Computed values

According to r2SCAN+D3(BJ), ordered InSe₀.₇₅S₀.₂₅ (R3m, #160) (-1% axial strain in the [112̄0] direction) has an energy relative to the unstrained cell of 0.568 meV/atom and a uniaxial stress, positive in tension of -0.638 GPa. At the WC level, InHf₂N (P6₃/mmc, #194) ((112̄0) in-plane biaxial strain of +3%) shows a calculated band gap of 0.00 eV. According to r2SCAN, Ba2Mg2SiGe (Pmc21) has an elastic Debye temperature of 243.3 K. According to LDA, rhombohedral BTO ((112̄0) in-plane biaxial strain of +0.8%) has an energy relative to the unstrained cell of 1.405 meV/atom and a mean in-plane stress, positive in tension of 2.364 GPa.